According to TASK, an O vacancy with added N near the interface of amorphous HfO2 on amorphous In3GaZn2O8 (0.5 Å into the amorphous In3GaZn2O8 from interface 2) (remark: one site in one model; the glass itself may hold the carrier; the defect moves or rebonds away from this site; the same calculation in HSE06 missed its lab check) has a transition level above valence band of amorphous In3GaZn2O8 (+5/+1) of 0.70 eV.